Calculated properties

formula  space group  system  method  remark  result  observed
Gd2O3  P-3m1  on the lattice of Y2O3  DFT-PBEsol  -  largest spin moment on one atom 6.875 μB  -
VMoSe4  P-6m2, #187  (0001)-plane biaxial strain: -1.5%  rev-vdW-DF2  -  largest spin moment on one atom 0.732 μB; energy relative to the unstrained cell 5.924 meV/atom; mean in-plane stress, positive in tension -3.159 GPa  -
CaV4O8  R-3m  -  DFT-PBEsol  -  largest spin moment on one atom 0.962 μB  -
FeB2N3  R32, #155  (0001)-plane biaxial strain: -0.8%  rev-vdW-DF2  -  largest spin moment on one atom 0.692 μB; energy relative to the unstrained cell 2.418 meV/atom; mean in-plane stress, positive in tension -5.263 GPa  -
VTiO4  P21/m, #11  -3% uniaxial strain parallel to [010]  PBE+U  -  largest spin moment on one atom 0.994 μB  -
MnNi  P4/mmm, #123  +1.5% uniaxial strain parallel to [001]  DFT-PBE  -  largest spin moment on one atom 2.780 μB  -
MnTi2Ca2O8  C2/m, #12  (001)-plane biaxial strain: +2%  optB86b-vdW  -  largest spin moment on one atom 2.675 μB  -
V2TiLiO6  Cm, #8  -  DFT-PBEsol  -  largest spin moment on one atom 1.454 μB  -
cubic MnRb2F6  -  biaxially strained by +1.6% in the (111) plane, cell otherwise fixed  DFT-PBEsol  -  largest spin moment on one atom 2.695 μB; energy relative to the unstrained cell 0.277 meV/atom; mean in-plane stress, positive in tension 0.648 GPa  -
MnCaO3  I4/mcm, #140  -  PBEsol+U  -  largest spin moment on one atom 2.705 μB  MnCaO3 (perovskite, Pnma): ordered moment = 2.7 μB (for Mn, 97% of Mn as Mn4+)
CdCl2-type NiCl2  R-3m  -1% biaxial strain in the (0001) plane  hybrid DFT (HSE06)  -  largest spin moment on one atom 1.629 μB  unstrained NiCl2 (CdCl2 type, R-3m): ordered moment = 2.11 μB (for Ni)
VSe2  P-3m1, #164  -  hybrid DFT (HSE06)  not the ground state  largest spin moment on one atom 1.486 μB  -